Calculated properties

gas-phase dissociative ionization e⁻ + ScCl3(NCMe) → ScCl2(NCMe)⁺ + Cl + 2 e⁻, NCMe: acetonitrile; r2SCAN-D4//ωB97X-D3(BJ) (remark: not checked against measurements); reaction threshold energy from thermochemistry at 0 K: 11.03 eV
interstitial hydrogen near the interface between Si3N4 and Si(001), depth 1.6 Å in Si (interface 2), bonded to 2 Si in charge state +1 and to 1 Si in charge state -1; HSE06 (remark: one site in one model; shallow levels aren't counted); stable defect charge at E_F − E_V = 0, with E_V that of Si: 1 e; equilibrium defect charge for the Fermi level at E_C of Si: -1 e
rutile TiO2 with 2 La for Ti and 1 Mo for Ti in 8 formula units, lowest arrangement found, stress-free, space group P1; r2SCAN+rVV10 (remark: not checked against measurements; the rutile cell is partly reconstructed); maximum O displacement from the ideal position: 1.09 Å
gas-phase DEA reaction AlF3(C2H4) + e⁻ → AlF2(C2H4) + F⁻; ωB97M-V//ωB97X-D3(BJ) (remark: not checked against measurements); reaction threshold energy from thermochemistry at 0 K: 2.91 eV
WSi2, step along [1-10] on the (110) surface, C11b structure, unreconstructed, one layer high, from the vicinal (1 1 -1) surface with terraces 7.8 Å wide, lowest-energy edge termination in PBEsol at midway chemical potentials, whose least coordinated atom is Si with 5 neighbours, with 1 more Si atom per period than the crystal and its terraces would have; r2SCAN+rVV10 on rescaled PBEsol geometries (remark: this method missed its lab check; not converged with the slab's thickness or the k-mesh; the unreconstructed terrace may be unstable against steps); step-edge formation energy per repeat (Δμ at the centre of the window between the elemental limits): -28 meV; E_step per unit length (μ midway between the pure-element limits): -6.2 meV/Å; step formation energy per period in the W-rich limit (μ_W of pure W): 219 meV; step formation energy per period in the Si-rich limit (μ_Si of pure Si): -275 meV
wurtzite ZnO, missing oxygen atom, q = 0; r²SCAN (remark: such values missed their lab check); initial-state O 1s BE shift vs. the perfect crystal (avg. of 6 atoms, 3.1 Å from defect center): 0.02 eV; initial-state O 1s BE shift vs. the perfect crystal (avg. of 6 atoms, 3.2 Å from defect center): 0.01 eV; initial-state O 1s ΔBE referenced to the defect-free host (1 atom, distance to defect center 5.2 Å, algebraic minimum over 2 nonequivalent sites at that distance): -0.03 eV; O 1s BE(defective) − BE(pristine), initial state only, single atom, higher-valued of 2 kinds of site at 5.2 Å from the defect centre: 0.04 eV
reduced-density amorphous InGaZnO4 (ρ = 5.53 g cm⁻³), Zn atom (bonded to 4 O; 2.80 Å from the defect) at an O vacancy holding two H (charge 0; as two H on metals; the missing O was bonded to 4 In; nearest metals In at 2.1 Å, In at 2.3 Å, In at 2.3 Å, In at 2.5 Å and Zn at 3.5 Å); r²SCAN (remark: such values missed their lab check; a learned potential made the glass; the structure isn't a minimum in HSE06); ⁶⁷Zn quadrupolar coupling constant C_Q: 11.8 MHz; EFG tensor asymmetry: 0.68
amorphous HfO2 film surface with an areal OH density of 6.7/nm², reaction O-H* + Ru(tmm)(CO)3 → O-Ru(CO)3(tmm·H)* (Ru(tmm)(CO)3 = tricarbonyl(trimethylenemethane)ruthenium) at a full inhibitor layer of butylphosphonic acid (bound by BuPO3H2 + OH* → PC4H10O3* + H2O; 3.3 per nm²), less one molecule per cell,, in-plane cell area 1.19 nm², pressure of the gas 10 Pa; transition-state theory on ωB97M-V//r2SCAN+rVV10 (remark: not checked against measurements; a product has no bond to the surface, and might desorb; from a constrained structure, not a true saddle; one patch of a glass that a learned potential made; the product can fall back, so it assumes a further step that takes 1 s; the true top may be higher; with estimated vibrations); log₁₀ of the net reaction rate per surface site (s⁻¹) at 150 °C, side reactions ignored: -8.8; log₁₀ of the net reaction rate per surface site (s⁻¹) at 250 °C, side reactions ignored: -9.8; log₁₀ of the net reaction rate per surface site (s⁻¹) at 350 °C, side reactions ignored: -10.6
adsorbate-free Ru(0001), adsorbed product of the step WF6 → WF5* + F*, coverage = 0.99/nm2; r2SCAN on r2SCAN+rVV10 geometries (remark: the product may have lower forms); Φ (with adsorbate): 5.58 eV
Hf2 Si1 [I4/mcm], (111)-oriented single crystal, current in the (111) plane at 90° to [10-1], completely diffuse boundary scattering at the surfaces; r2SCAN + a Boltzmann size-effect model (remark: not checked against measurements; its bulk resistivity comes from a calculation that missed its lab check); ρ(295 K) of a square wire, w = h = 5 nm: 96.6 μΩ-cm; ρ(295 K) of a square wire, w = h = 10 nm: 63.2 μΩ-cm; ρ(295 K) of a square wire, w = h = 20 nm: 46.2 μΩ-cm
AuCu3-type YIn3 [Pm-3m], r2SCAN lattice parameters and atomic positions; PBEsol + Boltzmann transport with a constant relaxation time (remark: the same calculation in r2SCAN missed its lab check on Hall coefficients for a constant mean free path); low-field Hall coefficient R_0 at T = 295 K: -3.33 ×10⁻¹⁰ m³/C
CH3C(O)CHCHCHC* + O* -> CH2C(O)CHCHCHC* + OH* on Rh (211); r2SCAN+rVV10//rev-vdW-DF2 (remark: the same calculation in rev-vdW-DF2 missed its lab check; the barrier may be too low, as DFT didn't follow the whole path; the slab's lower magnetic state isn't used); barrier height from the separately adsorbed reactants: 1.30 eV
Ir lattice-matched in-plane to an Ta(110) substrate, 1-monolayer film; r2SCAN+rVV10; E_vac − E_F: 4.65 eV; shortest distance between the first layer and substrate Ta atoms: 2.57 Å; average Bader charge of the first-layer atoms: -0.67 e; magnitude of the Hirshfeld spin population N↑ − N↓ per atom in the top layer: 0.25 μB; surface-layer d-band centre with respect to the Fermi level: -1.90 eV
α-Al2O3 (0001) (hydroxylated, bridging OH: 15.3 nm⁻²), C atom (bonded to H, O and 2 C; one of 4 alike) of intact adsorbed Hf(OiPr)4, coverage = 0.73/nm2; PBEsol ΔSCF on r2SCAN+rVV10 geometries (remark: its lab check passed, but had no case like this); C 1s core-level binding energy (CLBE, from the surface's pre-adsorption vacuum level, aligned to one measured peak): 290.87 eV
amorphous Si3N4 film surface with NH2 and NH site densities of 4.3 and 4.3 nm⁻², respectively, TiCl4 adsorbed on a full inhibitor layer of acetic acid (bound by AcOH + NH2* → C2H3O2* + NH3; 4.3 per nm²), less one molecule per cell,, 1.16 nm² periodic slab model; HSE06-D3(BJ)//r2SCAN+rVV10 (remark: not checked against measurements; one patch of a glass that a learned potential made; the slab has a lower form); molecular adsorption energy (negative if bound): -1.53 eV
unmodified TiN (100) surface, ordered monolayer of the thiol C6H6S (R-SH → RS* + ½ H2, R = phenyl), 2-molecule cell, 3.2 molecules/nm²; r2SCAN+rVV10 on rev-vdW-DF2 geometries (remark: this kind of calculation missed its lab check; such changes were mostly too negative); work function change upon coating: 1.21 eV
reaction CN* → C* + N* on Hf/N-terminated HfN(100); optB88-vdW//rev-vdW-DF2 (remark: the same calculation in rev-vdW-DF2 missed its lab check; the program warned about an electronic state; a much lower path may exist); activation energy (E_a) relative to the adsorbed reactant state: 3.46 eV
electron-induced loss of a singly charged chlorine cation from gas-phase MoCl5(SH) leaving neutral MoCl4(SH) and 2 free electrons; PBE0-D3(BJ)//ωB97X-D3(BJ) (remark: not checked against measurements); reaction threshold energy from thermochemistry at 0 K: 14.04 eV
O at an interstitial site in amorphous Ga-Zn oxide (Ga:Zn = 1:1 at. ratio), at a site where it rests at charge 0 as a peroxide ion, with O bonded to Ga at 1.94 Å, Zn at 2.05 Å, Zn at 2.06 Å, and O bonded to Zn at 1.95 Å, Zn at 2.33 Å, Zn at 2.41 Å; HSE06 (relaxed in HSE06) (remark: a learned potential made the glass; not checked against measurements, and a related check on crystals missed; the RPA puts such levels lower in energy; one site in one model); (0/2-) thermodynamic transition level below the conduction band edge: 1.32 eV
an isolated pair of neutral Mg and Xe atoms, lowest electronic state found, relative to the separate atoms; scalar-relativistic ωB97M-V (remark: not checked against measurements); interaction potential at an internuclear distance of 3 Å: 0.425 eV; interaction potential at an internuclear distance of 3.25 Å: 0.213 eV; interaction potential at an internuclear distance of 3.5 Å: 0.095 eV; interaction potential at an internuclear distance of 3.75 Å: 0.033 eV; interaction potential at an internuclear distance of 4 Å: 0.002 eV
HfI4 adsorbed on amorphous Si2N2O with 1.7 NH2, 3.4 OH and 3.4 NH per nm², coverage 0.85 per nm², intact; r2SCAN+rVV10 (remark: one small patch, and a learned potential made the glass; the surface is metastable, as it has a lower form; a bond of the surface opens); total Bader charge summed over the adsorbate atoms, net of nuclear charge: -0.08 e; adsorption-induced change in vacuum level, ΔE_vac: 1.84 eV
fcc Al(111)/rocksalt TiN(001)/fcc Al(111) heterostructure with a TiN thickness of 4 atomic planes, stack order bottom-up, domain matching of 12:10:12 surface cells, strains within 3.7%, close-packed directions coincident, electrodes aligned; PBEsol + Landauer transport (remark: the same calculation in r2SCAN missed its lab check on sharp joins of pure metals; an idealized interface); AR: 1.75 fΩ m²; average electron reflection coefficient: 71.4 %; Landauer conductance divided by cross-sectional area: 0.4076 ×10¹⁵ S/m²
electron-induced ion-pair dissociation of gaseous RuH2(PF3)4 into PF3⁻ and rearranged RuH2(PF3)3⁺; r2SCAN-D4//ωB97X-D3(BJ) (remark: not checked against measurements); reaction threshold energy from thermochemistry at 0 K: 10.27 eV
bare α-quartz SiO2(0001), closed by siloxane bridges, band of the antisymmetric Si-O stretch of O bonded to Hf and two Si (the lower in wavenumber of 2 such; one mode per cell) at the reacting site after the step HfCl4 → HfCl3* + Cl*, slab model with a cell area of 1.4 nm²; rev-vdW-DF2 (remark: not checked against measurements; the product may have lower forms); I_IR per cell (E ⊥ surface): 3.9 km/mol
clean tungsten (110) surface, reaction Mo(PhEt)2 → C16H19Mo* + H* (by C-H scission; Mo(PhEt)2 = bis(ethylbenzene)molybdenum) at a full inhibitor layer of 3-hexyne (bound by hexyne → C6H9* + ½ H2; 3.4 per nm²), in-plane cell area 1.48 nm², pressure of the gas 10 Pa; transition-state theory on optB88-vdW//r2SCAN+rVV10 (remark: not checked against measurements; a structure isn't fully relaxed; assumes that the H is carried off; with estimated vibrations); log₁₀ of the net reaction rate per surface site (s⁻¹) at 150 °C, side reactions ignored: -12.5; log₁₀ of the net reaction rate per surface site (s⁻¹) at 250 °C, side reactions ignored: -10.7; log₁₀ of the net reaction rate per surface site (s⁻¹) at 350 °C, side reactions ignored: -9.4
HfO2:Nb,N (Pbcn, Nb cation fraction 3.12%, N anion fraction 1.56%), no applied stress, one SQS realization with cell contents Hf31NbO63N; r2SCAN+rVV10 (remark: not checked against measurements); shortest axis of the pseudocubic unit cell: 4.898 Å; intermediate pseudocubic lattice parameter: 5.199 Å; max(a_pc, b_pc, c_pc): 5.715 Å
Cl adatom on free-standing monolayer h-BN; HSE06 (remark: not checked against measurements); formation energy for charge state q = 0, with Cl2 gas as the source: 0.97 eV
bare Pt(111) substrate, ordered monolayer of the thiol C12H26S (R-SH → RS* + ½ H2, R = dodecyl), 2-molecule cell, 4.28 molecules/nm²; rev-vdW-DF2 (remark: this kind of calculation missed its lab check; such tilts were far too large); average tail tilt angle from the surface normal: 40 degrees
amorphous SiOCN with 11 at.% H (Si40O40N18C10H14 model), reaction Si-O + NH3 → Si-NH2 + H-O of one molecule with one Si-O bond, for one representative 1.62 Å Si–O bond, attacked Si coordinated by 3 O and 1 N, leaving O by 2 Si, Si–O–Si angle 120°; r2SCAN on r2SCAN+rVV10 geometries (remark: not checked against measurements; the glass is a bond-switching model); E(pre-reaction complex) − E(empty glass) − E(free molecule): -0.39 eV
amorphous In-Ga-Zn-O (In:Ga:Zn = 1:3:2), Ga atom (with a share of the trapped electrons; neighbours O at 1.84, 1.88 and 1.92 Å; nearest metal In at 2.65 Å; 4.57 Å from the defect) at interstitial H (charge -1; as a hydroxyl; nearest metals Ga at 2.4 Å, Zn at 2.5 Å, Zn at 2.5 Å, Zn at 2.7 Å and Ga at 2.7 Å); LAK ΔSCF on r2SCAN geometries (remark: not checked against measurements; a learned potential made the glass; metals trap two of the electrons, and in HSE06 such forms are almost never as stable as charge +1; includes a lasting rearrangement of the glass; without the cell's charged background, about 0.2 eV higher per unit of positive charge); Ga 2p binding energy relative to the average for gallium in the defect-free film: -0.42 eV
amorphous In-Ga-Zn-O (In:Ga:Zn = 5:1:6), O atom (bonded to 2 In and 1 Ga; 3.06 Å from the defect) at interstitial H (charge +1; as a hydroxyl; nearest metals Zn at 2.2 Å, Zn at 2.5 Å, In at 2.6 Å, In at 2.7 Å and Ga at 2.9 Å); r²SCAN (remark: such values missed their lab check; a learned potential made the glass); oxygen-17 quadrupolar coupling C_Q: 5.15 MHz; EFG tensor asymmetry: 0.48
MoBr4(g) + 4/3 NH3(g) → Mo(s) + 2/3 N2(g) + 4 HBr(g); ωB97M-V with measured sublimation enthalpies (remark: this method missed its lab check); reaction enthalpy at 298 K: 0.45 eV